Simulation summary

Formula & Symmetry & Theory & Result \\
\hline
Ba3 Nb2 O9 Zr1 & P-3m1 & r2SCAN meta-GGA & nearest-neighbour Nb–O distance 2.04 Å; nearest-neighbour Zr–O distance 2.11 Å; nearest-neighbour Ba–O distance 2.91 Å \\
rhombohedral chromic iodide & - & r²SCAN+U+rVV10 & nearest-neighbour Cr–I distance 2.74 Å \\